DFT results

[r²SCAN ΔSCF] a-In–Ga–Zn–O with cation ratio In:Ga:Zn = 3:1:2, O atom (of a hydroxyl; neighbours Ga at 1.92 Å (which has 5 O), Zn at 2.07 Å (4 O), In at 2.52 Å (5 O); H at 0.992 Å; 0.99 Å from the defect) at interstitial H (charge +1; as a hydroxyl; nearest metals Zn at 2.3 Å, Ga at 2.4 Å, Zn at 2.7 Å, In at 2.8 Å and Ga at 2.9 Å) (remark: a learned potential made the glass; without the cell's charged background, about 0.2 eV higher per unit of positive charge): core-level O 1s binding-energy shift (relative to its element's mean in the defect-free film) = 1.47 eV
[LAK ΔSCF on r²SCAN geometries] a-InGaZnO4 (cooling rate 270 K/ps), O atom (neighbours Ga at 1.80 Å (which has 4 O), In at 2.05 Å (5 O), In at 2.21 Å (5 O); 3.08 Å from the defect) at interstitial H (charge -1; as H on metal; nearest metals In at 1.8 Å, In at 2.8 Å, Zn at 3.1 Å, Ga at 3.1 Å and Zn at 3.3 Å) (remark: not checked against measurements; a learned potential made the glass; usually not the lowest form at this charge; without the cell's charged background, about 0.2 eV higher per unit of positive charge): core-level O 1s binding-energy shift (relative to its element's mean in the defect-free film) = -0.28 eV